Calculated properties

We ran r2SCAN+U on Na2Ni3O7 (P63/m) (remark: with most of the surface rearranged) and found that its Wulff-shape surface energy Σγ_hkl A$_{hkl}$/ΣA_hkl is 1.22 J m-2, its ECS flatness is 1, its elongation of the Wulff shape is 1.04, its equilibrium morphology sphericity is 0.95 and its energy of formation of a 5 nm nanocrystal is -0.967 eV per atom.